- hcp Cs(0001) slab, 13.2-Å-thick slab: LDA density of states within about 0.2 eV of the Fermi energy 1.058 states/eV per atom
- Ta (Im-3m): r²SCAN density of states within about 0.2 eV of the Fermi energy 1.268 states/eV per atom, average vF 6.104 10⁵ m/s
- AuIn2 (Fm-3m): PBEsol density of states within about 0.2 eV of the Fermi energy 0.349 states/eV per atom, average vF 11.32 10⁵ m/s
- GaSe (P6_3/mmc): PW91 density of states within about 0.2 eV of the Fermi energy 0.300 states/eV per atom, average vF 7.964 10⁵ m/s
- LiSc2Ga2 (P4/mbm), (100) surface, 6.9 Å film: MS2 density of states within about 0.2 eV of the Fermi energy 1.122 states/eV per atom
- C2NNbZr2(10-10) slab (P-3m1), 8.4-Å-thick slab: PBEsol density of states within about 0.2 eV of the Fermi energy 0.425 states/eV per atom
- NbO4V(010) slab (P2_1/c), 9.4-Å-thick slab: PBE density of states within about 0.2 eV of the Fermi energy 0.401 states/eV per atom, spin polarization around the Fermi energy 98.49 %, highest spin moment of any atom 1.808 μB
- Al2CoNi (P2_1): PBEsol density of states within about 0.2 eV of the Fermi energy 0.764 states/eV per atom
- Rh2Th(10-10) slab (P6_3/mmc), 4.0-Å-thick slab: PBEsol density of states within about 0.2 eV of the Fermi energy 1.000 states/eV per atom
- TiNbC2 (R-3m), (10-10) surface, 4.5 Å film: PBE density of states within about 0.2 eV of the Fermi energy 0.709 states/eV per atom
- GeNi4Si, (010)-oriented film, thickness: approx. 10 Å, indexing: ordered cell, substitution: Sn for outermost Ge: PBEsol density of states within about 0.2 eV of the Fermi energy 0.631 states/eV per atom
- theta-TaN (P-6m2): PBE density of states within about 0.2 eV of the Fermi energy 0.033 states/eV per atom
- CoFe(100) slab (Cmmm), 8.3-Å-thick slab: PBEsol (remark: doubtful) density of states within about 0.2 eV of the Fermi energy 1.058 states/eV per atom
- Ni2Pd(001) slab (C2/c), 8.4-Å-thick slab: vdW-DF density of states within about 0.2 eV of the Fermi energy 1.645 states/eV per atom, spin polarization around the Fermi energy -82.02 %, highest spin moment of any atom 0.776 μB
- O4TiV (Cmmm): PBE density of states within about 0.2 eV of the Fermi energy 0.488 states/eV per atom, spin polarization around the Fermi energy 99.63 %, highest spin moment of any atom 0.953 μB
- CoMnPd2(110) slab (Pmmm), 4.4-Å-thick slab: PBE density of states within about 0.2 eV of the Fermi energy 1.078 states/eV per atom, spin polarization around the Fermi energy -63.37 %, highest spin moment of any atom 3.975 μB
- GeHfV(001) slab (I4/mmm), 7.2-Å-thick slab: PBE density of states within about 0.2 eV of the Fermi energy 0.750 states/eV per atom
- VMoN2 (P-6m2), (11-20) surface, 8.5 Å film: PBE density of states within about 0.2 eV of the Fermi energy 0.471 states/eV per atom
- tetragonal PSn(100) slab, 5.7-Å-thick slab: PBEsol density of states within about 0.2 eV of the Fermi energy 0.694 states/eV per atom
- 2H AlCu3 martensite(100) slab, 4.2-Å-thick slab: r²SCAN density of states within about 0.2 eV of the Fermi energy 0.418 states/eV per atom
- Si6TaVW(110) slab (I4mm), 9.0-Å-thick slab: PBEsol density of states within about 0.2 eV of the Fermi energy 0.726 states/eV per atom
- Pt2GeSi (P21/m), (010) surface, 3.7 Å film: RPBE density of states within about 0.2 eV of the Fermi energy 0.623 states/eV per atom
- hexagonal Laves phase Os2Sc(10-10) slab, 8.9-Å-thick slab: PBEsol density of states within about 0.2 eV of the Fermi energy 1.143 states/eV per atom
- WC-type TaC (P-6m2), (11-20) surface, 9.1 Å film: PBEsol density of states within about 0.2 eV of the Fermi energy 0.551 states/eV per atom